Compound & Symmetry & Theory & Result \\
\hline
C24H46Cl2P2Pd & P-1 & r2SCAN+rVV10 & dE_g/dP 67.6 meV/GPa; computed slope of E_g versus the natural logarithm of volume -0.85 eV; computed hydrostatic deformation potential of the lowest direct gap (dE/d ln V) -0.80 eV; K 12.5 GPa \\
Al2Ca3Ge3O12 & Ia-3d & DFT-r2SCAN & dE_g/dP 46.7 meV/GPa; computed slope of E_g versus the natural logarithm of volume -7.23 eV; computed hydrostatic deformation potential of the lowest direct gap (dE/d ln V) -7.23 eV; K 155 GPa \\
Fe4O3F5 & Cmcm & r2SCAN+U & dE_g/dP -5.8 meV/GPa; computed slope of E_g versus the natural logarithm of volume 0.85 eV; computed hydrostatic deformation potential of the lowest direct gap (dE/d ln V) 0.68 eV; fractional change in magnetic moment per fractional change in volume 0.12; K 145 GPa \\
C15H8BrNS2 & P-1 & r2SCAN+rVV10 & dE_g/dP -102 meV/GPa; computed slope of E_g versus the natural logarithm of volume 1.13 eV; computed hydrostatic deformation potential of the lowest direct gap (dE/d ln V) 1.14 eV; K 11.1 GPa \\
MgFeSnF6 (magnesium iron tin fluoride) & C2 & r2SCAN+U & dE_g/dP -22.3 meV/GPa; computed slope of E_g versus the natural logarithm of volume 1.33 eV; computed hydrostatic deformation potential of the lowest direct gap (dE/d ln V) 0.36 eV; fractional change in magnetic moment per fractional change in volume 0.00; K 59.6 GPa \\
ordered Hg0.5Zn0.5S & Pna2_1 & DFT-r2SCAN & dE_g/dP 36.9 meV/GPa; computed slope of E_g versus the natural logarithm of volume -2.49 eV; computed hydrostatic deformation potential of the lowest direct gap (dE/d ln V) -2.49 eV; K 67.7 GPa \\
InMo4Se8 (indium molybdenum selenide) & F-43m & DFT-r2SCAN & dE_g/dP -12.0 meV/GPa; computed slope of E_g versus the natural logarithm of volume 0.94 eV; computed hydrostatic deformation potential of the lowest direct gap (dE/d ln V) 0.84 eV; fractional change in magnetic moment per fractional change in volume 0.62; K 78.5 GPa \\
CaO6SbW & C2/c & r2SCAN+U & dE_g/dP -6.3 meV/GPa; computed slope of E_g versus the natural logarithm of volume 0.58 eV; computed hydrostatic deformation potential of the lowest direct gap (dE/d ln V) -0.04 eV; fractional change in magnetic moment per fractional change in volume 0.19; K 91.6 GPa \\
C12H12N10NiO4S2 & P-1 & r2SCAN+rVV10 & dE_g/dP -6.7 meV/GPa; computed slope of E_g versus the natural logarithm of volume 0.10 eV; computed hydrostatic deformation potential of the lowest direct gap (dE/d ln V) 0.22 eV; fractional change in magnetic moment per fractional change in volume 0.01; K 15.6 GPa \\
YSeF & P-6m2 & DFT-r2SCAN & dE_g/dP -12.8 meV/GPa; computed slope of E_g versus the natural logarithm of volume 1.25 eV; computed hydrostatic deformation potential of the lowest direct gap (dE/d ln V) 1.25 eV; K 98.2 GPa \\
BaSr2SnSe4 (barium strontium tin selenide) & Imma & r2SCAN+rVV10 & dE_g/dP -1.9 meV/GPa; computed slope of E_g versus the natural logarithm of volume 0.09 eV; computed hydrostatic deformation potential of the lowest direct gap (dE/d ln V) 0.09 eV; K 46.7 GPa \\
F3Xe & P2_1/c & r2SCAN+rVV10 & dE_g/dP -82.6 meV/GPa; computed slope of E_g versus the natural logarithm of volume 1.39 eV; computed hydrostatic deformation potential of the lowest direct gap (dE/d ln V) 1.20 eV; K 16.9 GPa \\